DFT results

At the r²SCAN+U+rVV10 level, nickel oxide hydroxide (NiO(OH)) (Cm, no. 8) shows a modulus of rigidity (G) of 51 GPa and an elastic modulus of 133 GPa.
According to r²SCAN+U, chromium tetrafluoride (CrF₄) (C2/c, no. 15) has a modulus of rigidity (G) of 14 GPa and an elastic modulus of 33 GPa.
At the r²SCAN+rVV10 level, Nb₃Tc₂ (I4/mmm, no. 139) shows a modulus of rigidity (G) of 109 GPa and an elastic modulus of 284 GPa.
At the r2SCAN level, Sc₂OSe₂ (C2/m, no. 12) shows a modulus of rigidity (G) of 37 GPa and an elastic modulus of 95 GPa.